{"compound": "gas-phase dissociative electron attachment e⁻ + AlCl3(PMe3) → AlCl3⁻ + PMe3", "method": "r2SCAN-D4//ωB97X-D3(BJ)", "remark": "not checked against measurements", "thermodynamic threshold energy at 0 K [eV]": 0.16}